Computed values

Q: What does r²SCAN+rVV10 give for Tl<sub>2</sub>Te<sub>3</sub> (C2/c, #15) (gap: own, wavelength: 589, thickness: 500)?
A: The computed absorption onset offset E<sub>onset</sub> − E<sub>g</sub> is 0.22 eV, the computed Kane parameter E<sub>p</sub> for the transition across the lowest direct bandgap is 2.50 eV, the polarization-dependent absorption edge shift is 0.37 eV, the absorption coefficient at 589 nm is 67.27 per μm, the maximum theoretical power conversion efficiency (PCE) of a solar absorber layer 500 nm thick is 19.2 % and the real part of the complex refractive index at 589 nm is 4.59.